{"formula": "Sr2Cu2MgZrSe6", "sg": "P21/c", "xc": "r²SCAN", "ρ [g/cm³]": 5.42, "E_hull (compound itself excluded from the hull) [meV/atom]": -1, "cohesive energy per atom [eV/atom]": 4.31}